Computed values

- Si(100)-(2×1), with one H on each dimer atom, band of the rock of CH3 bonded to N (the 3rd highest in wavenumber of 3 such; 4 modes per cell) at the reacting site after the step Si-H* + HfCp(NMe2)3 → Si-Hf(C5H5)(NMe2)2* + HNMe2, 1.2 nm² cell: r²SCAN+rVV10 (remark: the product may have lower forms) weight of the assigned motion in the band 79 %